Simulation summary

| compound | system | method | remark | middle edge of the pseudocubic cell [Å] |
|---|---|---|---|---|
| charge-compensated Ba-doped tetragonal Hf0.5Zr0.5O2 (P42/nmc) with Ba on 3.12% of cation sites and vacancies on 1.56% of O sites | clamped to the polar phase's (111) plane at +3% biaxial strain, in its own lowest orientation, one quasi-random Zr16Hf15BaO63 cell | DFT (LDA) | not checked against measurements; the tetragonal cell is distorted, and is tetragonal only on average | 5.120 |